First-principles data

[rev-vdW-DF2//r2SCAN+rVV10] W(110) at zero adsorbate coverage, etch step SF6(g) → 3 F (each on 1 W) + SF3 (near the surface, with no covalent bond to it), where the SF3 is held as a cation (SF6 breaking its S-F bond), simulation cell with a 1.13 nm² cross-section parallel to the surface (remark: not checked against measurements): intrinsic barrier from the adsorbed state = 0.02 eV, transition-state energy vs. reactants at infinite separation = -0.17 eV, energy barrier for the back reaction = 4.31 eV, overall barrier (largest rise from any state to a later one) = 0.02 eV
[r2SCAN+rVV10] SiF2 adsorbed on Ru(0001) bearing a monolayer H overlayer in fcc hollows, coverage 0.99 × 10¹⁴ cm⁻², molecular state (remark: a bond of the surface opens): net Bader charge of the adsorbate = 0.66 e, adsorbate-induced work-function shift, Δφ = 0.30 eV
[LC-ωPBE-D3(BJ)/SMD//B3LYP-D4 with no outer waters] aqueous conversion of [TiO(C7H3NO4)(H2O)3] (pentagonal bipyramidal, singlet, ligand bound by 2 carboxyl O and 1 ring N) to [Ti(C7H3NO4)(OH)2(H2O)] (octahedral, singlet, ligand bound by 2 carboxyl O and 1 ring N), balanced by liquid water; ligand, in any protonation state: dipicolinate (remark: not checked against measurements): standard Gibbs energy change at 25 °C = -5.1 kJ/mol
[r2SCAN meta-GGA] amorphous InZnO_x (In/Zn = 1/1), 90 O atoms, pristine structure from quench run 4 (remark: not checked against measurements; a learned potential made the glass): std dev of initial-state ΔBE(O 1s) over atomic sites = 0.32 eV, minimum minus mean O 1s binding energy in the initial-state approximation = -0.99 eV, most positive initial-state O 1s chemical shift from the average binding energy of these oxygen atoms = 0.67 eV